With DFT (r2SCAN), we obtain for an O-vacancy–2H complex near the interface of an Al2O3 overlayer on Al0.25Ga0.75N(0001) (0.8 Å into amorphous Al2O3 from interface 1 (Ga face, (0001), of Al0.25Ga0.75N)) (remark: one site in one model; the same calculation in HSE06 missed its lab check) an E(+2/0) − EV, with EV of Al0.25Ga0.75N of 1.85 eV.